Simulation summary

[r2SCAN] Y6Ir5Au [Cmmm, No. 65]: spontaneous magnetization = 0.037 T, degree of spin polarisation at the Fermi energy = -4 %
[r2SCAN] SnIrTe [P21/c, No. 14]: minimum tin–iridium bond distance d_min = 2.61 Å, minimum iridium–tellurium bond distance d_min = 2.69 Å
[r2SCAN] ScAl8 [I4/mmm, No. 139]: width of the hyperbolic region = 0.00 eV, average imaginary part of the interband relative permittivity (800–2500 nm) = 99
[r2SCAN] TaVRu2 [P4/mmm, No. 123]: average imaginary part of the interband relative permittivity (800–2500 nm) = 38